Simulation summary

We ran DFT-r2SCAN on tetragonal RuSb2O6 (P4_2/mnm, No. 136) and found that its plasma frequency is 1.48 eV, its square root of the mean-square Fermi velocity is 1.67 ×10⁵ m/s, its ρ_0λ product is 63.4 ×10⁻¹⁶ Ω m², its smallest intraband plasma frequency is 1.37 eV, its largest principal value of ω_p is 1.54 eV and its product of resistivity and electron mean free path along the most favourable axis is 57.1 ×10⁻¹⁶ Ω m².

When monoclinic Al2Au5Ag5 (C2/m, No. 12) is calculated with DFT-r2SCAN, the plasma frequency is 6.70 eV, the square root of the mean-square Fermi velocity is 10.6 ×10⁵ m/s, the ρ_0λ product is 12.0 ×10⁻¹⁶ Ω m², the smallest intraband plasma frequency is 6.35 eV, the largest principal value of ω_p is 6.92 eV and the product of resistivity and electron mean free path along the most favourable axis is 11.3 ×10⁻¹⁶ Ω m².

When rhombohedral SnMg16La2 (R3m, No. 160) is calculated with DFT-r2SCAN, the plasma frequency is 2.73 eV, the square root of the mean-square Fermi velocity is 4.67 ×10⁵ m/s, the ρ_0λ product is 32.9 ×10⁻¹⁶ Ω m², the smallest intraband plasma frequency is 2.67 eV, the largest principal value of ω_p is 2.83 eV and the product of resistivity and electron mean free path along the most favourable axis is 30.3 ×10⁻¹⁶ Ω m².

When Sc4AsSeS2 (P2/m) is calculated with DFT-r2SCAN, the plasma frequency is 4.11 eV, the square root of the mean-square Fermi velocity is 5.25 ×10⁵ m/s, the ρ_0λ product is 16.2 ×10⁻¹⁶ Ω m², the smallest intraband plasma frequency is 3.75 eV, the largest principal value of ω_p is 4.37 eV and the product of resistivity and electron mean free path along the most favourable axis is 14.7 ×10⁻¹⁶ Ω m².

When Ag2Au5Al2 (C2/m) is calculated with DFT-r2SCAN, the plasma frequency is 6.49 eV, the square root of the mean-square Fermi velocity is 10.2 ×10⁵ m/s, the ρ_0λ product is 12.7 ×10⁻¹⁶ Ω m², the smallest intraband plasma frequency is 5.35 eV, the largest principal value of ω_p is 7.41 eV and the product of resistivity and electron mean free path along the most favourable axis is 10.4 ×10⁻¹⁶ Ω m².

When La6Rh3Zn (P21/m) is calculated with DFT-r2SCAN, the plasma frequency is 1.72 eV, the square root of the mean-square Fermi velocity is 2.03 ×10⁵ m/s, the ρ_0λ product is 37.0 ×10⁻¹⁶ Ω m², the smallest intraband plasma frequency is 1.34 eV, the largest principal value of ω_p is 1.99 eV and the product of resistivity and electron mean free path along the most favourable axis is 29.4 ×10⁻¹⁶ Ω m².

We ran DFT-r2SCAN on tetragonal ZnFe3V2 (P4/mmm, No. 123) and found that its plasma frequency is 2.89 eV, its square root of the mean-square Fermi velocity is 2.54 ×10⁵ m/s, its ρ_0λ product is 16.7 ×10⁻¹⁶ Ω m², its smallest intraband plasma frequency is 1.65 eV, its largest principal value of ω_p is 3.34 eV and its product of resistivity and electron mean free path along the most favourable axis is 12.9 ×10⁻¹⁶ Ω m².

We ran DFT-r2SCAN on monoclinic AlPd8Ni2 (C2/m, No. 12) and found that its plasma frequency is 3.98 eV, its square root of the mean-square Fermi velocity is 3.32 ×10⁵ m/s, its ρ_0λ product is 13.9 ×10⁻¹⁶ Ω m², its smallest intraband plasma frequency is 3.75 eV, its largest principal value of ω_p is 4.28 eV and its product of resistivity and electron mean free path along the most favourable axis is 13.6 ×10⁻¹⁶ Ω m².

When cubic ordered Hf0.5Zr0.5Ta2 (F-43m, No. 216) is calculated with DFT-r2SCAN, the plasma frequency is 4.17 eV, the square root of the mean-square Fermi velocity is 2.67 ×10⁵ m/s, the ρ_0λ product is 8.43 ×10⁻¹⁶ Ω m² and the transport spin polarization is -6 %.

When rhombohedral ZnPd2La (R-3m, No. 166) is calculated with DFT-r2SCAN, the plasma frequency is 4.62 eV, the square root of the mean-square Fermi velocity is 6.02 ×10⁵ m/s, the ρ_0λ product is 14.6 ×10⁻¹⁶ Ω m², the smallest intraband plasma frequency is 3.45 eV, the largest principal value of ω_p is 5.11 eV and the product of resistivity and electron mean free path along the most favourable axis is 12.4 ×10⁻¹⁶ Ω m².

We ran DFT-r2SCAN on Sc4FePt3 (P4/mmm) and found that its plasma frequency is 5.66 eV, its square root of the mean-square Fermi velocity is 5.59 ×10⁵ m/s, its ρ_0λ product is 9.96 ×10⁻¹⁶ Ω m², its smallest intraband plasma frequency is 4.72 eV, its largest principal value of ω_p is 6.08 eV and its product of resistivity and electron mean free path along the most favourable axis is 8.18 ×10⁻¹⁶ Ω m².

We ran DFT-r2SCAN on orthorhombic In3Au2Ba3 (Cmcm, No. 63) and found that its plasma frequency is 2.86 eV, its square root of the mean-square Fermi velocity is 3.95 ×10⁵ m/s, its ρ_0λ product is 24.9 ×10⁻¹⁶ Ω m², its smallest intraband plasma frequency is 2.54 eV, its largest principal value of ω_p is 3.33 eV and its product of resistivity and electron mean free path along the most favourable axis is 18.1 ×10⁻¹⁶ Ω m².

We ran r²SCAN+rVV10 on orthorhombic Au5Ba2Sb3 (Ibam, No. 72) and found that its plasma frequency is 2.64 eV, its square root of the mean-square Fermi velocity is 4.57 ×10⁵ m/s, its ρ_0λ product is 35.1 ×10⁻¹⁶ Ω m², its smallest intraband plasma frequency is 2.11 eV, its largest principal value of ω_p is 2.93 eV and its product of resistivity and electron mean free path along the most favourable axis is 27.9 ×10⁻¹⁶ Ω m².

We ran DFT-r2SCAN on tetragonal Pt2ScSi2 (P4/nmm, No. 129) and found that its plasma frequency is 3.98 eV, its square root of the mean-square Fermi velocity is 4.16 ×10⁵ m/s, its ρ_0λ product is 15.5 ×10⁻¹⁶ Ω m², its smallest intraband plasma frequency is 3.78 eV, its largest principal value of ω_p is 4.35 eV and its product of resistivity and electron mean free path along the most favourable axis is 14.0 ×10⁻¹⁶ Ω m².

We ran DFT-r2SCAN on monoclinic Hf3MgP4 (P2/c, No. 13) and found that its plasma frequency is 4.19 eV, its square root of the mean-square Fermi velocity is 6.01 ×10⁵ m/s, its ρ_0λ product is 18.1 ×10⁻¹⁶ Ω m², its smallest intraband plasma frequency is 3.66 eV, its largest principal value of ω_p is 4.55 eV and its product of resistivity and electron mean free path along the most favourable axis is 14.5 ×10⁻¹⁶ Ω m².

When orthorhombic Cu11Y3 (Immm, No. 71) is calculated with DFT-r2SCAN, the plasma frequency is 4.15 eV, the square root of the mean-square Fermi velocity is 4.57 ×10⁵ m/s, the ρ_0λ product is 14.4 ×10⁻¹⁶ Ω m², the smallest intraband plasma frequency is 3.46 eV, the largest principal value of ω_p is 5.27 eV and the product of resistivity and electron mean free path along the most favourable axis is 9.55 ×10⁻¹⁶ Ω m².